With DFT (PBEsol), we obtain for a neutral Ag-on-Al antisite in Ag2GaAlSe4 (I-4) (32-atom cell, from the pure elements) a ΔE<sub>f</sub> of 2.9 eV.
Calculations on a neutral chromium-on-titanium antisite defect in tetragonal Hf<sub>2</sub>TiCrN<sub>4</sub> (I-4m2, tetragonal) (relative to the pure elements, supercell of 32 atoms) with N12 (remark: doubtful: it includes the strain energy of another functional's geometry) yield a ΔE<sub>f</sub> of 2.7 eV.
With HSE06 hybrid DFT, we obtain for a neutral Hf vacancy (14-fold site) in Hf6MnAs2 (P31m) (27-atom cell, from the pure elements) (remark: doubtful: it includes the strain energy of another functional's geometry) a ΔE<sub>f</sub> of 1.6 eV.
With r2SCAN meta-GGA, we obtain for a neutral strontium vacancy in rhombohedral Na<sub>2</sub>SrSnI<sub>6</sub> (R3, rhombohedral) (relative to the pure elements, supercell of 40 atoms) a ΔE<sub>f</sub> of 6.5 eV.
With r2SCAN meta-GGA, we obtain for a neutral aluminum vacancy (next to 1 Ag, 6 Al and 4 Ni) in trigonal Ni<sub>2</sub>AgCuAl<sub>6</sub> (P3m1, trigonal) (relative to the pure elements, supercell of 40 atoms) a ΔE<sub>f</sub> of 2.2 eV.
With HSE06 hybrid DFT, we obtain for a neutral Ti vacancy (next to 10 Pd and 2 Ti) in Ti3Pd5 (Ibam) (32-atom cell, Pd-rich) (remark: doubtful: it includes the strain energy of another functional's geometry) a ΔE<sub>f</sub> of 0.7 eV.
With DFT (PBEsol), we obtain for a neutral hydrogen vacancy in monoclinic caustic soda (relative to the pure elements, supercell of 24 atoms) a ΔE<sub>f</sub> of 2.9 eV.
With revTPSS, we obtain for a neutral nitrogen vacancy (site 5 of 5) in trigonal Ti<sub>5</sub>NbCN<sub>5</sub> (P3m1, trigonal) (relative to the pure elements, supercell of 48 atoms) (remark: doubtful: it includes the strain energy of another functional's geometry) a ΔE<sub>f</sub> of 2.8 eV.
Calculations on a neutral hafnium vacancy (site 2 of 3) in rhombohedral Hf<sub>3</sub>TiVN<sub>5</sub> (R3m, rhombohedral) (relative to the pure elements, supercell of 40 atoms) with r2SCAN+D3(BJ) (remark: doubtful: it includes the strain energy of another functional's geometry) yield a ΔE<sub>f</sub> of 1.4 eV.
With DFT (PBEsol), we obtain for a neutral tungsten-on-lithium antisite defect in trirutile LiNbWO<sub>6</sub> (relative to the pure elements, supercell of 36 atoms) a ΔE<sub>f</sub> of 3.0 eV.
With DFT-LDA, we obtain for a neutral germanium vacancy in rhombohedral YRhAl<sub>4</sub>Ge<sub>2</sub> (R-3m, rhombohedral) (relative to the pure elements, supercell of 32 atoms) (remark: doubtful: it includes the strain energy of another functional's geometry) a ΔE<sub>f</sub> of 2.3 eV.
With HSE06 hybrid DFT, we obtain for a neutral manganese vacancy (site 1 of 2) in orthorhombic Rb<sub>2</sub>Mn<sub>3</sub>Se<sub>4</sub> (Ibam, orthorhombic) (relative to the pure elements, supercell of 36 atoms) (remark: not the ground state; doubtful: it includes the strain energy of another functional's geometry) a ΔE<sub>f</sub> of 3.8 eV.